DFT results

Crystal & Space group & System & Functional & Result \\
\hline
rhombohedral Y2NiAlO6 & R-3, no. 148 & -1% (0001) biaxial strain & PBEsol & density of states within about 0.2 eV of the Fermi level 0.336 states/eV per atom; spin polarisation near the Fermi level 100 %; largest spin moment on one atom 0.735 μB; energy relative to the unstrained cell 2.872 meV/atom; mean in-plane stress, positive in tension -4.278 GPa \\
V3CdN & Pm-3m & - & r2SCAN & density of states within about 0.2 eV of the Fermi level 0.700 states/eV per atom; spin polarisation near the Fermi level 22.85 %; largest spin moment on one atom 1.200 μB \\
tetragonal Ni2Cu3Al5 & P4/mmm, no. 123 & applied [001]–[100] shear of +3% & LDA & density of states within about 0.2 eV of the Fermi level 0.211 states/eV per atom; energy relative to the unstrained cell 4.038 meV/atom; shear stress 3.627 GPa \\
tetragonal TlInSSe & P4/mmm, no. 123 & external pressure of 2 GPa & revTPSS & density of states within about 0.2 eV of the Fermi level 0.465 states/eV per atom; mean Fermi velocity 7.619 10⁵ m/s \\